DFT results

Formula	Symmetry	Method	Result
zirconium osmium antimonide (Zr6OsSb2)	P-62m	r²SCAN	formation energy from the elements -0.7 eV per atom
barium tin oxide (Ba3SnO)	P6_3/m	GGA-PBEsol	mean linear thermal expansion coefficient at 300 K (full QHA, PBEsol) 15.9 ppm/K; magnitude ratio of negative to positive mode contributions to the CTE at 300 K (PBEsol) 6 %